r2SCAN+rVV10 gives the reaction [C2H3O2]* + AlMe3 → Me* + [C2H3O2]AlMe2* (AlMe3 = trimethylaluminium) at a full inhibitor layer of acetic acid (bound by AcOH → C2H3O2* + ½ H2; 6.7 per nm²), less one molecule per cell, on bare Cu(111) (1.48 nm² cell) a Bader charge of the reacting Cu atom at the transition state of 0.13 e, a Bader charge of the reacting O atom at the transition state of -1.27 e, a Bader charge of the reacting Al atom at the transition state of 2.42 e and a Bader charge of the reacting C atom at the transition state of -0.39 e.